Computed values

## low-density amorphous InGaZnO4 (5.24 g/cm³), Ga atom (bonded to 4 O; 3.99 Å from the defect) at an O vacancy (charge 0; the missing O was bonded to 2 Ga and 1 Zn; nearest metals Zn at 1.4 Å, Ga at 1.7 Å, Ga at 2.8 Å, Ga at 3.6 Å and In at 3.7 Å)
HSE06 on r²SCAN geometries results
remark: such values missed their lab check; a learned potential made the glass
quadrupole coupling C_Q of ⁷¹Ga: -12.6 MHz

## non-crystalline Ga2O3, Ga atom (bonded to 4 O; 3.81 Å from the defect) at an O vacancy holding one H (charge +1; as H on metal; the missing O was bonded to 3 Ga; nearest metals Ga at 1.8 Å, Ga at 1.8 Å, Ga at 2.6 Å, Ga at 3.1 Å and Ga at 3.4 Å)
DFT-r2SCAN results
remark: such values missed their lab check; a learned potential made the glass
quadrupole coupling C_Q of ⁷¹Ga: -14.2 MHz
field-gradient asymmetry η: 0.69